First-principles data

Task: estimate the PBEsol result for Li₂CuTaS₄ (Pc, no. 7).
Answer: enthalpy of formation -0.96 eV atom⁻¹

Task: estimate the LDA result for Cs₂AgCl (Cmcm, no. 63).
Answer: enthalpy of formation -1.12 eV atom⁻¹

Q: What does r2SCAN give for MgAlInSiO₆ (R3, no. 146)?
A: The enthalpy of formation is -2.77 eV atom⁻¹.

Task: estimate the PBEsol result for Ga₂AlN₃ (Cm, no. 8) (Cm order with 44% unlike pairs).
Answer: enthalpy of formation -0.92 eV atom⁻¹

Q: What does r2SCAN give for Ba₂LaAu (Pmmn, no. 59)?
A: The enthalpy of formation is -0.30 eV atom⁻¹.

Q: What does PET-OMat-S (machine-learned potential) give for KAg₂PS₄ (I4̄2m, no. 121)?
A: The enthalpy of formation is -0.49 eV atom⁻¹.

Q: What does PBEsol give for Zr₃NbAl₂N₂ (P3m1, no. 156)?
A: The enthalpy of formation is -1.12 eV atom⁻¹.

Task: estimate the WC result for BaBiCuTe₃ (Cmcm, no. 63) (remark: doubtful: it includes the strain energy of another functional's geometry).
Answer: enthalpy of formation -0.67 eV atom⁻¹

Task: estimate the LAK result for SrZrO₃ (R3̄c, no. 167) (remark: doubtful: it includes the strain energy of another functional's geometry).
Answer: enthalpy of formation -3.65 eV atom⁻¹
Experiment gives SrZrO3 (Pnma) a formation enthalpy of -1767.3 kJ/mol (298 K).

Task: estimate the WC result for MgLi₂SiS₄ (Ama2, no. 40) (remark: doubtful: it includes the strain energy of another functional's geometry).
Answer: enthalpy of formation -0.99 eV atom⁻¹

Q: What does r2SCAN give for Nb3MoN2 (P3m1)?
A: The enthalpy of formation is -0.72 eV atom⁻¹.

Q: What does HSE06 give for InGa2AlSb4 (P-42m)?
A: The enthalpy of formation is -0.24 eV atom⁻¹.